First-principles data

Compound & Space group & Case & Functional & Theoretical widest gap near the Fermi level [eV] & Theoretical gap between filled and empty levels [eV] \\
\hline
triclinic magnesium disulfate & P$\bar{1}$, triclinic & Ca substituting for Mg (site 1 of 2), 1 in every 4 substituted & HSE & 7.832 & 7.832 \\